Relaxed structures from a DFT study of interstitial H near the interface of amorphous Al2O3 on monolayer MoS2

They can include metastable forms and reference structures, such as a clean host or a free molecule. Learned potentials proposed many of the starting structures, and made any amorphous part.

A periodic cell (Al60H9Mo16O94S32, net moment 1 μB), relaxed in r2SCAN+rVV10:
211
Lattice="12.6898 0 0 0 10.9897 0 0 0 19.6064" pbc="T T T"
S 3.616 1.725 1.511
S 6.782 1.726 1.516
S 9.945 1.726 1.528
S 2.012 4.47 1.524
S 5.197 4.469 1.513
S 8.364 4.474 1.515
S 11.538 4.476 1.511
S 0.435 7.222 1.497
S 3.622 7.207 1.506
S 6.782 7.218 1.523
S 9.939 7.23 1.517
S 2.038 9.961 1.533
S 5.208 9.963 1.514
S 8.363 9.966 1.524
S 11.499 9.966 1.54
S 0.402 1.731 1.598
Mo 2.034 0.817 3.074
Mo 5.195 0.807 3.068
Mo 8.358 0.808 3.076
Mo 11.511 0.797 3.099
Mo 0.427 3.582 3.097
Mo 3.607 3.555 3.069
Mo 6.779 3.558 3.073
Mo 9.95 3.569 3.073
Mo 2.022 6.308 3.058
Mo 5.198 6.292 3.073
Mo 8.364 6.299 3.072
Mo 11.538 6.313 3.054
Mo 0.413 9.041 3.061
Mo 3.632 9.032 3.063
Mo 6.785 9.049 3.079
Mo 9.938 9.051 3.091
S 0.433 1.728 4.637
S 3.617 1.723 4.616
S 6.774 1.726 4.631
S 9.937 1.74 4.63
S 2.03 4.491 4.628
S 5.193 4.463 4.629
S 8.365 4.471 4.632
S 11.531 4.51 4.613
S 0.438 7.217 4.615
S 3.611 7.21 4.623
S 6.781 7.214 4.633
S 9.954 7.214 4.626
S 2.021 9.944 4.578
S 5.196 9.967 4.627
S 8.358 9.97 4.644
S 11.538 9.955 4.641
H 2.029 10.659 6.551
H 8.343 6.942 6.756
H 8.977 1.796 6.998
H 3.176 2.318 7.282
O 11.356 3.514 7.332
O 2.212 2.633 7.351
O 2.252 10.903 7.468
O 10.499 9.136 7.617
O 11.661 6.592 7.725
O 8.522 6.868 7.708
O 12.307 0.656 7.799
O 9.392 1.607 7.847
O 4.685 2.031 7.789
O 0.717 8.901 7.901
O 6.647 4.54 8.043
Al 11.17 2.016 8.117
O 3.864 4.785 8.075
Al 12.002 4.887 8.099
O 1.071 5.344 8.068
Al 11.941 9.892 8.135
Al 1.301 1.317 8.214
Al 10.213 7.546 8.173
Al 0.76 7.142 8.299
O 2.716 7.578 8.329
Al 5.249 3.588 8.392
Al 2.215 4.066 8.438
O 4.525 9.892 8.443
Al 2.491 9.38 8.469
Al 7.136 6.063 8.607
O 5.631 7.139 8.562
Al 5.117 0.611 8.704
Al 3.973 6.417 8.708
O 6.785 1.066 9.149
O 0.481 2.753 9.231
Al 5.561 8.739 9.332
Al 8.503 1.401 9.392
O 2.343 1.097 9.656
O 11.578 4.827 9.842
O 10.829 1.94 9.895
O 10.116 7.231 9.897
O 11.895 9.931 9.935
O 0.266 7.323 10.045
O 2.635 3.767 10.129
O 9.325 0.056 10.186
O 5.249 3.358 10.196
O 6.907 9.347 10.249
O 7.612 6.197 10.316
O 2.08 9.653 10.257
O 4.834 0.507 10.541
O 3.737 6.121 10.48
Al 1.632 2.404 10.633
O 8.002 2.572 10.64
Al 11.793 3.255 10.634
Al 11.534 6.381 10.728
Al 11.145 0.315 10.796
O 4.669 8.573 10.846
Al 0.433 8.95 10.778
Al 6.198 1.908 10.883
Al 3.084 0.144 10.957
Al 4.016 4.408 11.094
Al 8.235 10.096 11.129
Al 8.955 7.16 11.329
O 0.106 0.886 11.387
Al 3.599 7.462 11.6
Al 5.612 9.965 11.73
O 0.495 3.229 11.833
Al 6.857 5.597 11.787
O 9.21 8.842 11.877
O 7.04 0.195 12.003
O 10.565 3.531 12.012
O 2.601 1.658 12.135
Al 8.84 3.123 12.057
O 10.282 6.251 12.111
O 12.61 5.709 12.226
O 1.895 7.964 12.223
O 5.319 4.971 12.287
O 12.162 8.492 12.343
O 3.818 10.268 12.411
O 10.617 10.851 12.505
O 5.838 2.289 12.647
O 2.895 4.357 12.614
O 7.713 4.311 12.686
O 7.758 6.798 12.739
H 2.125 8.798 12.673
Al 0.744 1.536 12.889
Al 1.029 4.424 13.09
Al 10.947 4.926 13.091
Al 10.604 9.151 13.09
O 8.814 1.816 13.21
Al 0.441 7.133 13.166
O 6.191 9.043 13.174
O 4.082 7.119 13.282
Al 7.075 1.259 13.64
Al 3.224 2.718 13.635
Al 10.313 1.071 13.72
Al 6.057 3.826 13.74
O 1.422 0.009 13.767
Al 3.169 10.841 13.887
Al 3.46 5.571 13.996
O 12.005 1.554 14.078
O 1.483 2.852 14.135
Al 8.114 5.73 14.108
O 1.61 5.894 14.094
Al 4.943 8.383 14.186
O 12.2 4.364 14.308
O 9.644 4.803 14.312
O 4.299 3.917 14.543
O 9.467 8.639 14.495
O 3.785 1.292 14.64
O 12.126 7.145 14.677
O 6.866 2.619 14.838
O 6.56 5.267 14.789
Al 7.517 9.154 14.784
O 6.966 10.907 14.819
O 3.665 9.478 14.92
O 11.695 9.743 14.867
Al 0.266 10.927 15.085
O 9.782 0.445 15.226
Al 12.589 2.817 15.384
O 6.057 8.267 15.517
Al 0.021 5.627 15.704
O 3.737 6.011 15.722
O 8.443 6.566 15.734
Al 10.08 7.151 15.813
Al 9.882 4.351 16.046
Al 12.55 8.357 16.011
Al 10.047 9.82 16.048
O 1.167 9.578 16.106
O 0.511 1.271 16.249
O 10.799 2.831 16.221
Al 4.106 1.422 16.402
O 10.984 5.686 16.408
O 0.655 4.107 16.505
Al 4.272 4.431 16.451
Al 2.885 9.53 16.509
O 8.271 9.631 16.453
Al 6.993 2.756 16.608
Al 7.048 5.498 16.585
Al 7.083 0.024 16.676
Al 9.856 1.407 16.702
O 0.975 6.954 16.653
O 3.304 2.933 16.783
O 8.306 4.133 16.78
O 10.913 8.36 16.778
O 5.749 1.31 16.898
O 5.856 4.091 17.032
Al 2.692 6.648 17.024
O 3.01 0.193 17.174
O 8.166 1.451 17.155
Al 5.583 8.09 17.21
O 3.645 8.163 17.331
O 10.605 0.005 17.47
Al 1.962 3.75 17.606
Al 1.372 0.784 17.689
O 6.288 6.636 17.672
O 5.966 9.788 17.714
O 2.935 5.157 17.905
H 11.356 10.827 18.075
H 5.548 10.178 18.493
O 1.506 2.344 18.582
O 0.362 10.701 18.56
H 1.004 2.327 19.431
H 0.613 10.221 19.353

A periodic cell (Al60H9Mo16O94S32, charge +1), relaxed in HSE06+D3(BJ):
211
Lattice="12.6898 0 0 0 10.9897 0 0 0 19.6064" pbc="T T T"
S 0.435 1.739 1.648
S 3.636 1.727 1.582
S 6.806 1.724 1.584
S 9.974 1.723 1.596
S 2.038 4.467 1.606
S 5.218 4.467 1.583
S 8.391 4.469 1.585
S 11.569 4.471 1.587
S 0.462 7.217 1.572
S 3.642 7.206 1.578
S 6.805 7.214 1.589
S 9.969 7.226 1.585
S 2.058 9.959 1.596
S 5.227 9.962 1.582
S 8.39 9.964 1.589
S 11.532 9.965 1.605
Mo 2.052 0.815 3.122
Mo 5.219 0.807 3.119
Mo 8.384 0.805 3.127
Mo 11.551 0.801 3.145
Mo 3.634 3.554 3.128
Mo 6.804 3.554 3.125
Mo 9.979 3.563 3.128
Mo 2.05 6.307 3.119
Mo 5.219 6.293 3.126
Mo 8.391 6.298 3.122
Mo 11.565 6.309 3.112
Mo 0.445 9.044 3.114
Mo 3.648 9.034 3.117
Mo 6.809 9.049 3.127
Mo 9.968 9.051 3.139
Mo 0.456 3.573 3.157
S 2.043 9.948 4.616
S 0.46 1.723 4.674
S 3.638 1.717 4.652
S 6.799 1.722 4.664
S 9.965 1.731 4.662
S 2.056 4.488 4.671
S 5.219 4.464 4.665
S 8.39 4.468 4.666
S 11.555 4.504 4.656
S 0.461 7.219 4.653
S 3.636 7.212 4.662
S 6.805 7.214 4.662
S 9.98 7.214 4.657
S 5.22 9.965 4.66
S 8.384 9.968 4.675
S 11.563 9.956 4.671
H 2.031 10.687 6.598
H 8.308 6.991 6.767
H 9.075 2.03 7.127
H 3.197 2.304 7.356
O 2.226 2.619 7.396
O 11.386 3.44 7.364
O 2.261 10.907 7.51
O 11.639 6.545 7.667
O 8.511 6.883 7.704
O 10.548 9.117 7.657
O 12.341 0.613 7.846
O 4.67 2.046 7.792
O 9.437 1.637 7.923
O 0.747 8.867 7.856
O 6.651 4.551 8.036
O 1.06 5.315 8.003
O 3.89 4.814 8.053
Al 11.995 4.856 8.08
Al 11.237 1.97 8.212
Al 10.224 7.521 8.167
Al 11.996 9.843 8.198
Al 1.309 1.309 8.268
Al 0.754 7.11 8.251
O 2.72 7.552 8.307
Al 5.257 3.6 8.398
Al 2.258 4.108 8.385
O 4.52 9.884 8.43
Al 2.502 9.351 8.461
Al 7.127 6.075 8.609
O 5.63 7.152 8.576
Al 5.096 0.606 8.69
Al 3.983 6.429 8.743
O 6.759 1.065 9.107
O 0.474 2.71 9.293
Al 8.452 1.354 9.385
Al 5.51 8.735 9.371
O 2.313 1.107 9.722
O 11.562 4.788 9.815
O 10.102 7.179 9.873
O 10.94 1.811 10.004
O 0.22 7.25 9.96
O 11.99 9.869 9.993
O 2.646 3.861 10.093
O 9.28 10.977 10.139
O 5.237 3.38 10.194
O 2.123 9.644 10.222
O 7.602 6.189 10.312
O 6.856 9.343 10.266
O 4.822 0.538 10.504
O 3.756 6.17 10.501
Al 1.743 2.5 10.632
O 8.001 2.527 10.632
Al 11.785 3.25 10.64
Al 11.516 6.347 10.706
Al 11.028 0.156 10.773
Al 0.579 8.76 10.841
Al 6.167 1.911 10.866
O 4.615 8.587 10.88
Al 3.107 0.114 10.957
Al 4.029 4.478 11.098
Al 8.193 10.059 11.133
Al 8.952 7.121 11.306
O 0.099 0.581 11.646
Al 3.433 7.534 11.625
Al 5.603 9.944 11.747
O 0.474 3.083 11.832
Al 6.851 5.605 11.783
O 9.183 8.805 11.836
O 7.03 0.172 12
Al 8.836 3.102 12.046
O 10.552 3.524 11.984
O 2.603 1.683 12.133
O 10.275 6.226 12.087
O 1.759 7.868 12.072
H 0.148 10.731 12.118
O 12.589 5.634 12.198
O 5.327 4.976 12.285
O 12.089 8.443 12.301
O 3.882 10.345 12.427
O 10.545 10.8 12.493
O 5.843 2.277 12.622
O 2.872 4.355 12.594
O 7.705 4.295 12.655
O 7.768 6.776 12.732
Al 0.806 1.592 12.979
Al 1.001 4.397 13.085
Al 10.944 4.913 13.069
Al 0.469 7.124 13.086
Al 10.564 9.084 13.058
O 8.821 1.797 13.194
O 6.194 9.011 13.174
O 4.001 7.125 13.306
Al 7.074 1.246 13.613
Al 3.241 2.71 13.608
Al 10.314 1.044 13.706
Al 6.089 3.815 13.679
O 1.436 0.06 13.821
Al 3.17 10.826 13.897
Al 3.386 5.583 13.994
O 11.999 1.554 14.074
O 1.505 2.872 14.137
Al 8.118 5.709 14.095
O 1.559 5.852 14.098
Al 4.907 8.383 14.162
O 12.182 4.322 14.275
O 9.638 4.774 14.278
O 4.332 3.902 14.464
O 9.458 8.622 14.466
O 3.764 1.303 14.649
O 12.106 7.132 14.607
O 6.869 2.609 14.804
O 6.562 5.242 14.781
Al 7.478 9.14 14.754
O 11.711 9.74 14.833
O 6.946 10.898 14.788
O 3.666 9.488 14.933
Al 0.259 10.931 15.114
O 9.783 0.424 15.207
Al 12.552 2.825 15.403
O 6.028 8.238 15.485
Al 0.051 5.633 15.632
O 8.47 6.538 15.704
Al 10.113 7.127 15.744
O 3.637 5.871 15.783
Al 12.544 8.353 15.938
Al 9.896 4.347 16.012
Al 10.027 9.792 16.011
O 10.788 2.816 16.215
Al 4.41 4.341 16.242
O 1.139 9.607 16.15
O 0.485 1.288 16.257
Al 4.085 1.439 16.407
O 11.006 5.67 16.353
O 8.246 9.618 16.408
O 0.66 4.109 16.46
Al 2.867 9.524 16.503
Al 7.066 0.015 16.631
Al 7.02 2.743 16.569
Al 7.089 5.494 16.573
O 0.964 6.986 16.57
Al 9.849 1.386 16.676
O 10.911 8.346 16.723
O 3.349 3.012 16.791
O 8.331 4.118 16.758
O 5.739 1.309 16.87
O 5.903 4.078 17.02
O 8.16 1.43 17.123
Al 2.633 6.615 17.08
O 2.993 0.205 17.175
Al 5.567 8.067 17.174
O 3.629 8.137 17.301
O 10.585 10.973 17.451
Al 1.965 3.824 17.593
O 6.313 6.635 17.643
Al 1.358 0.806 17.685
O 5.953 9.771 17.677
H 11.335 10.825 18.053
O 2.63 5.286 18.163
H 5.504 10.18 18.421
O 1.534 2.377 18.554
O 0.346 10.807 18.647
H 0.642 10.16 19.283
H 1.042 2.382 19.392

A periodic cell (Al60H9Mo16O94S32, net moment 1 μB), relaxed in HSE06+D3(BJ):
211
Lattice="12.6898 0 0 0 10.9897 0 0 0 19.6064" pbc="T T T"
S 0.439 7.201 1.545
S 0.413 1.727 1.626
S 3.612 1.713 1.562
S 6.779 1.711 1.562
S 9.949 1.709 1.569
S 2.013 4.451 1.586
S 5.19 4.453 1.564
S 8.363 4.456 1.561
S 11.545 4.455 1.561
S 3.616 7.194 1.558
S 6.778 7.2 1.568
S 9.942 7.212 1.56
S 2.038 9.943 1.569
S 5.199 9.947 1.563
S 8.363 9.95 1.566
S 11.509 9.95 1.576
Mo 2.027 0.797 3.099
Mo 5.194 0.793 3.099
Mo 8.36 0.791 3.102
Mo 11.527 0.786 3.116
Mo 3.608 3.538 3.109
Mo 6.778 3.54 3.104
Mo 9.954 3.55 3.101
Mo 0.43 3.559 3.136
Mo 2.024 6.291 3.096
Mo 5.193 6.279 3.106
Mo 8.366 6.284 3.099
Mo 11.54 6.294 3.085
Mo 0.422 9.03 3.085
Mo 3.621 9.021 3.099
Mo 6.784 9.035 3.106
Mo 9.944 9.037 3.114
S 3.611 1.701 4.632
S 6.776 1.708 4.642
S 9.944 1.717 4.635
S 5.193 4.449 4.646
S 8.367 4.454 4.642
S 11.528 4.49 4.632
S 0.434 7.206 4.627
S 3.608 7.196 4.642
S 6.781 7.2 4.641
S 9.957 7.2 4.633
S 2.013 9.932 4.593
S 11.54 9.942 4.644
S 5.195 9.951 4.64
S 0.434 1.707 4.651
S 2.028 4.474 4.653
S 8.361 9.954 4.651
H 1.975 10.625 6.589
H 8.321 6.976 6.776
H 9.053 2.029 7.087
H 3.209 2.318 7.327
O 11.381 3.506 7.334
O 2.243 2.619 7.366
O 2.263 10.887 7.472
O 11.651 6.566 7.69
O 8.509 6.883 7.716
O 10.552 9.126 7.654
O 12.34 0.636 7.838
O 4.711 2.033 7.787
O 9.447 1.659 7.878
O 0.743 8.882 7.867
O 6.621 4.56 8.019
O 3.84 4.778 8.116
Al 12.007 4.88 8.122
O 1.07 5.332 8.066
Al 1.333 1.303 8.233
Al 11.25 2.029 8.18
Al 10.232 7.535 8.184
Al 11.99 9.865 8.216
Al 0.761 7.13 8.3
O 2.719 7.565 8.323
Al 5.236 3.599 8.413
O 4.537 9.893 8.434
Al 2.187 4.039 8.484
Al 2.499 9.363 8.48
Al 7.109 6.073 8.611
O 5.603 7.135 8.584
Al 5.143 0.61 8.706
Al 3.948 6.405 8.767
O 6.812 1.081 9.136
O 0.501 2.76 9.204
Al 8.53 1.406 9.399
Al 5.51 8.727 9.367
O 2.353 1.095 9.671
O 10.881 1.928 9.939
O 11.571 4.825 9.852
O 10.101 7.203 9.887
O 0.225 7.302 10.001
O 12.009 9.904 10
O 9.353 0.046 10.153
O 5.247 3.377 10.203
O 2.622 3.748 10.168
O 6.868 9.359 10.235
O 2.14 9.644 10.243
O 7.59 6.195 10.31
O 4.848 0.529 10.515
O 3.704 6.15 10.523
O 8.022 2.579 10.633
Al 1.607 2.373 10.655
Al 11.779 3.279 10.681
Al 11.52 6.395 10.749
Al 11.222 0.294 10.804
Al 6.208 1.919 10.863
O 4.637 8.568 10.885
Al 0.55 8.843 10.888
Al 3.112 0.132 10.954
Al 3.993 4.441 11.11
Al 8.222 10.105 11.07
Al 8.933 7.143 11.304
O 0.161 0.923 11.386
Al 3.432 7.54 11.627
Al 5.621 9.967 11.726
O 0.49 3.243 11.834
Al 6.841 5.614 11.785
O 9.166 8.836 11.806
O 7.055 0.192 11.978
O 10.556 3.535 12.025
O 2.61 1.667 12.149
Al 8.842 3.127 12.059
O 10.231 6.224 12.091
O 1.748 7.888 12.093
O 12.555 5.698 12.249
O 5.321 4.971 12.281
O 12.041 8.415 12.303
O 3.891 10.338 12.422
O 10.636 10.842 12.477
O 5.88 2.29 12.618
O 2.866 4.39 12.639
O 7.717 4.324 12.673
O 7.744 6.802 12.728
Al 0.755 1.545 12.911
Al 10.536 9.129 12.999
Al 0.991 4.429 13.092
Al 10.948 4.944 13.084
Al 0.428 7.168 13.146
O 8.828 1.81 13.197
O 6.2 9.042 13.16
O 3.993 7.144 13.317
Al 7.088 1.262 13.605
Al 3.2 2.722 13.614
Al 10.322 1.052 13.694
Al 6.092 3.827 13.678
O 1.419 0.05 13.801
H 1.52 8.522 13.938
Al 3.154 10.859 13.869
Al 3.367 5.603 14.007
O 12.003 1.543 14.074
O 1.473 2.86 14.128
Al 8.129 5.738 14.089
O 1.53 5.871 14.138
Al 4.906 8.425 14.14
O 12.175 4.332 14.299
O 9.652 4.805 14.306
O 9.428 8.723 14.42
O 4.341 3.897 14.466
O 3.748 1.319 14.654
O 11.98 7.093 14.657
Al 7.496 9.164 14.727
O 6.881 2.628 14.806
O 6.576 5.263 14.788
O 6.947 10.92 14.779
O 3.658 9.523 14.924
O 11.732 9.734 14.863
Al 0.247 10.959 15.092
O 9.793 0.423 15.196
Al 12.586 2.827 15.376
O 6.028 8.259 15.463
Al 0.046 5.621 15.655
O 8.509 6.58 15.686
Al 10.196 7.073 15.737
O 3.634 5.866 15.796
Al 12.542 8.382 15.927
Al 9.915 4.33 16.026
Al 10.012 9.776 15.984
O 0.494 1.298 16.249
O 10.798 2.802 16.21
Al 4.436 4.343 16.225
O 1.126 9.659 16.245
Al 4.088 1.453 16.405
O 11.024 5.626 16.438
O 8.235 9.636 16.41
O 0.681 4.105 16.461
Al 2.873 9.543 16.497
Al 7.067 0.032 16.617
Al 7.031 2.764 16.567
Al 7.114 5.521 16.565
O 0.958 7.012 16.554
Al 9.854 1.379 16.661
O 10.9 8.344 16.724
O 3.372 3.032 16.809
O 8.343 4.138 16.765
O 5.743 1.329 16.868
O 5.92 4.102 17.027
O 8.166 1.446 17.115
Al 2.624 6.624 17.077
Al 5.576 8.086 17.149
O 3.012 0.215 17.187
O 3.63 8.145 17.287
O 10.573 10.972 17.457
Al 1.975 3.827 17.599
O 6.336 6.665 17.632
Al 1.354 0.779 17.667
O 5.941 9.79 17.663
H 11.331 10.86 18.05
O 2.587 5.311 18.183
H 5.454 10.213 18.373
O 1.536 2.361 18.538
O 0.362 10.864 18.742
H 0.52 9.948 18.956
H 1.044 2.364 19.375

A periodic cell (Al60H9Mo16O94S32, charge -1), relaxed in HSE06+D3(BJ):
211
Lattice="12.6898 0 0 0 10.9897 0 0 0 19.6064" pbc="T T T"
S 0.526 7.037 1.538
S 3.71 7.032 1.55
S 3.701 1.548 1.555
S 6.872 1.547 1.562
S 10.04 1.545 1.568
S 0.504 1.561 1.622
S 2.106 4.287 1.575
S 5.284 4.289 1.561
S 8.456 4.29 1.563
S 11.635 4.291 1.558
S 6.871 7.036 1.566
S 10.033 7.048 1.56
S 2.125 9.781 1.556
S 5.29 9.784 1.559
S 8.456 9.788 1.565
S 11.598 9.786 1.571
Mo 2.119 0.63 3.092
Mo 5.284 0.629 3.095
Mo 8.453 0.629 3.104
Mo 11.617 0.622 3.112
Mo 0.524 3.396 3.128
Mo 3.698 3.375 3.103
Mo 6.869 3.375 3.104
Mo 10.048 3.382 3.101
Mo 2.116 6.129 3.085
Mo 5.284 6.116 3.101
Mo 8.458 6.12 3.101
Mo 11.631 6.129 3.083
Mo 0.514 8.867 3.076
Mo 3.71 8.859 3.091
Mo 6.874 8.872 3.102
Mo 10.036 8.873 3.113
S 0.526 1.543 4.644
S 3.7 1.538 4.627
S 6.865 1.543 4.642
S 10.039 1.549 4.641
S 2.119 4.316 4.642
S 5.281 4.287 4.643
S 8.459 4.288 4.643
S 11.624 4.322 4.628
S 0.528 7.044 4.62
S 3.697 7.034 4.635
S 6.871 7.038 4.638
S 10.048 7.036 4.634
S 2.103 9.765 4.588
S 5.283 9.787 4.636
S 11.635 9.778 4.641
S 8.451 9.79 4.651
H 1.958 10.614 6.549
H 8.313 7.008 6.802
H 3.265 2.366 7.278
H 9.256 2.485 7.305
O 2.295 2.653 7.296
O 11.329 3.612 7.383
O 2.289 10.906 7.405
O 11.642 6.631 7.683
O 8.504 6.927 7.743
O 10.546 9.178 7.667
O 12.36 0.682 7.847
O 4.743 2.07 7.764
O 0.743 8.934 7.839
O 9.524 1.828 7.951
O 6.623 4.602 8.045
O 3.828 4.803 8.105
O 1.064 5.381 8.056
Al 1.386 1.33 8.159
Al 11.994 4.966 8.169
Al 10.232 7.59 8.214
Al 11.991 9.917 8.223
Al 11.401 2.156 8.299
Al 0.757 7.184 8.284
O 2.722 7.607 8.296
Al 5.23 3.637 8.418
O 4.552 9.943 8.411
Al 2.155 4.05 8.459
Al 2.503 9.405 8.457
Al 7.101 6.119 8.64
O 5.594 7.172 8.571
Al 5.159 0.656 8.707
Al 3.936 6.433 8.753
O 0.528 2.788 9.058
O 6.819 1.161 9.153
Al 8.534 1.513 9.403
Al 5.502 8.768 9.355
O 2.37 1.149 9.62
O 11.572 4.928 9.904
O 10.088 7.248 9.908
O 0.208 7.359 9.966
O 12.017 9.949 10.002
O 9.364 0.149 10.128
O 10.969 2.037 10.056
O 5.214 3.402 10.202
O 2.569 3.774 10.153
O 6.857 9.431 10.205
O 2.143 9.705 10.201
O 7.562 6.258 10.342
O 4.843 0.568 10.507
O 3.7 6.172 10.502
Al 1.528 2.383 10.611
O 8.025 2.668 10.661
Al 11.27 0.356 10.811
Al 11.65 3.463 10.843
Al 11.526 6.528 10.836
Al 3.089 0.189 10.932
Al 6.206 1.966 10.874
O 4.631 8.596 10.869
Al 0.576 8.865 10.887
Al 8.22 10.19 11.027
Al 3.953 4.464 11.099
Al 8.909 7.216 11.322
O 0.255 0.929 11.355
Al 3.408 7.569 11.602
O 9.156 8.916 11.749
Al 5.595 10.026 11.702
O 0.442 3.282 11.819
Al 6.812 5.691 11.826
O 7.041 0.256 11.958
O 1.746 7.917 12.019
O 2.598 1.71 12.125
Al 8.806 3.212 12.117
O 10.488 3.699 12.143
O 10.195 6.329 12.144
O 5.297 5.007 12.278
O 12.542 5.77 12.301
O 12.002 8.406 12.262
O 3.861 10.381 12.395
O 10.639 10.91 12.444
O 5.871 2.348 12.622
O 2.844 4.413 12.626
O 7.688 4.405 12.724
O 7.713 6.882 12.764
Al 0.761 1.569 12.907
Al 10.517 9.191 12.991
Al 0.955 4.465 13.101
O 6.149 9.108 13.143
O 8.8 1.86 13.213
Al 10.943 5.139 13.217
Al 0.503 7.281 13.209
O 3.969 7.162 13.295
Al 7.057 1.317 13.611
Al 3.182 2.752 13.592
Al 10.287 1.077 13.693
Al 6.07 3.888 13.693
O 1.385 0.077 13.798
Al 3.114 10.874 13.845
O 11.972 1.567 14.037
Al 3.333 5.631 14.001
O 1.451 2.877 14.111
Al 8.111 5.834 14.142
Al 4.857 8.459 14.111
O 1.514 5.862 14.152
O 12.144 4.326 14.335
O 9.274 8.916 14.317
O 9.621 4.884 14.401
H 1 8.333 14.385
O 4.318 3.927 14.463
O 3.725 1.337 14.625
O 11.725 6.907 14.667
Al 7.443 9.234 14.676
O 11.652 9.733 14.73
O 6.852 2.682 14.82
O 6.555 5.327 14.819
O 6.88 10.981 14.776
O 3.596 9.533 14.895
Al 0.172 10.951 15.047
O 9.769 0.442 15.195
Al 12.539 2.815 15.369
O 5.981 8.29 15.431
Al 12.665 5.574 15.711
Al 12.555 8.351 15.695
O 3.603 5.886 15.795
O 8.502 6.649 15.754
Al 10.234 6.95 15.879
Al 9.926 9.748 15.91
Al 9.863 4.294 16.088
O 0.409 1.282 16.223
O 10.742 2.774 16.217
Al 4.387 4.361 16.227
O 1.017 9.728 16.299
Al 4.04 1.455 16.379
Al 2.777 9.538 16.447
O 8.164 9.672 16.408
O 0.638 4.06 16.48
O 0.875 6.98 16.541
Al 7.009 0.058 16.612
Al 6.979 2.794 16.584
O 10.994 5.525 16.624
Al 7.068 5.562 16.594
O 10.899 8.369 16.632
Al 9.803 1.355 16.674
O 3.338 3.035 16.794
O 8.283 4.165 16.816
O 5.691 1.361 16.874
O 5.868 4.137 17.042
O 2.972 0.207 17.139
O 8.114 1.467 17.12
Al 2.548 6.615 17.053
Al 5.502 8.116 17.109
O 3.544 8.153 17.254
O 10.503 10.95 17.47
Al 1.279 0.69 17.606
Al 1.936 3.785 17.604
O 6.27 6.713 17.64
O 5.859 9.82 17.637
H 11.249 10.842 18.07
O 2.53 5.293 18.162
H 5.295 10.268 18.269
O 1.503 2.284 18.5
H 0.337 9.855 18.685
O 0.385 10.803 18.799
H 1.046 2.267 19.353
